Computed values

Within r²SCAN, hcp Ru asymmetric 86° GB (8 -9 1 5)/(4 -3 -1 -15) with interstitial C (site 1 of 84, sorted from most to least stable with an ML potential, 0.97 solute atoms nm⁻²) (remark: not checked against measurements) is found to have an E_seg relative to the most stable site in bulk Ru (negative if bound) of -1.64 eV.